DFT results

With r2SCAN+rVV10, we obtain for tetragonal WSi2 (001) on top of β-TeO3 (01-12) (remark: this method failed a lab check: work of separation) a work of separation of 5.89 J/m².